When rhombohedral ordered Ge0.25Si0.75 (R3m) (biaxially strained by -0.75% in the (0001) plane) is calculated with HSE06@PBE, the calculated smallest direct gap is 1.912 eV.